## chalcopyrite MgSnP2
derived from AMSET without the carriers' screening of phonons (r²SCAN's bands fitted to HSE06's, with spin-orbit coupling), and from the phonons' Boltzmann equation (r²SCAN+rVV10) results
peak figure of merit with electrons at 900 K for the lattice scaled from 300 K: 0.432

## Ra2Ta5O9 (P4/mmm, tetragonal)
r²SCAN results
volume: 13.6 Å³ per atom